{"compound": "α-cristobalite SiO2(101) with 4.9 NH2 per nm²", "system": "etch step (*O)2Si(OH)2 + H2O(g) + H2O(g) → (*O)Si(OH)3 + *OH + H2O(g) (H2O breaking the Si-O back bond, with a second H2O as the proton's relay; once the site has reacted with 1 H2O), 1.63 nm² cell", "method": "transition-state theory on r²SCAN+rVV10", "remark": "this method missed its lab check on barriers; a higher saddle may lie on the way; a lower path may exist; the products lie above the transition state; the surface is metastable, as it has a lower form", "log10 k (k in s⁻¹, reaction from the adsorbed state, 25 °C)": -5.1, "log10 k (k in s⁻¹, reaction from the adsorbed state, 250 °C)": 1.5, "log10 k (k in s⁻¹, reaction from the adsorbed state, 600 °C)": 4.9}